First-principles data

r2SCAN gives the mercury platinum telluride HgPt4Te3 [Pm] a net spin moment of 0.00 μB/atom.
r2SCAN gives FeCo2Pt6 intermetallic [P-31m] a net spin moment of 0.00 μB/atom.
r2SCAN gives MnCoPtAl intermetallic [P4/nmm] an E_f of -0.69 eV atom⁻¹.
r2SCAN gives manganese aluminum [Pmma] an E_f of -0.31 eV atom⁻¹. In the lab, MnAl (phase not stated) shows a formation enthalpy of -43.4 kJ/mol.
r2SCAN+U predicts that the titanium vanadium oxide Ti4VO8 [P1] has a density of 4.12 g/cc and a formation energy ΔE_cp relative to the most competing phases of 152 meV atom⁻¹.
r2SCAN gives the yttrium selenide Y4Se5 [I4/m] a net spin moment of 0.00 μB/atom.
r2SCAN gives the calcium scandium hafnium nitride CaScHf3N5 [P63mc] a density of 9.42 g/cc, a formation energy ΔE_cp relative to the most competing phases of 74 meV atom⁻¹, an atomisation energy per atom of 6.80 eV atom⁻¹ and a DOS at the Fermi level of 0.23 per eV per atom.
r2SCAN gives the (11-26) facet of ThPt12 intermetallic [R-3m] a surface energy of 1.81 J m-2.
r2SCAN+rVV10 gives PdCu2Be6 intermetallic [I4/mmm] an E_f of -0.16 eV atom⁻¹.
r2SCAN+rVV10 predicts that Na6SeS5 [P321] has an average volume per atom of 21.9 Å³ per atom.
r2SCAN gives the (1 0 1) facet of LiBaPd intermetallic [Pnma] a surface energy of 0.52 J m-2.
r2SCAN gives the (30-1) surface of TaNb2O6 [P21/c] a valence band maximum below the vacuum level of 4.36 eV.
r2SCAN predicts that the (10-11) facet of potassium niobium telluride KNbTe2 [P63/mmc] has a surface energy of 0.38 J m-2.
r2SCAN predicts that the (010) surface of NaSr7Ir4Ta4O24 [P1] has a surface energy of 1.36 J m-2.
r2SCAN+rVV10 gives vanadium dioxide fluoride [C2/m] a net spin moment of 0.00 μB/atom.
HSE06 predicts that Cu2RhSiSe4 [I-42m] has a max. atomic moment of 1.67 μB, a magnetization of 0.00 T and an E(lowest non-FM order) − E(FM) of -92 meV per magnetic atom.